RPBE//r2SCAN+rVV10 gives the reaction Al(Me2amd)2* + H(Me2amd)(g) → Al(Me2amd)3* + H* (on O) (Me2amd = N,N'-dimethylacetamidinate) at a top Al atom (originally bonded to 3 O) on bare amorphous Al2O3 (1.11 nm² cell) (remark: not checked against measurements; a state may be metastable; crowded by its periodic images; one patch of a glass that a learned potential made) an energy of reaction for ligand uptake of 0.96 eV.